Computed values

crystal, space group, case, theory, remark, result
wurtzite GaN, P63mc, "Mn on Ga's site next to interstitial N, charge +1, spin 2, about Cs symmetry, nucleus: N with 1 N at 1.27 Å, 2 Ga at 2.01 Å and 1 Mn at 2.03 Å, part of the defect, 2.03 Å from the atom with the most spin", r²SCAN on HSE06 geometries, a state with opposed spins is lower; not HSE06's ground state, ¹⁴N nuclear quadrupole coupling constant -1.79 MHz; spin-up minus spin-down electron count in the atom's Voronoi cell 0.218 electrons
wurtzite AlN, P63mc, "Y on Al's site next to a vacancy of N, charge -2, spin 1/2, about Cs symmetry, nucleus: N with 4 Al at 1.86 to 1.99 Å, 3.53 Å from the atom with the most spin, mean of 2 alike", PBEsol on HSE06 geometries, "the sign means little, as η is near 1", ¹⁴N nuclear quadrupole coupling constant -0.27 MHz